* tetragonal STO (space group I4/mcm), Re_Ti, 1 in 8: DFT (r2SCAN) (remark: doubtful) maximum spin magnetic moment on a single atom 1.398 μB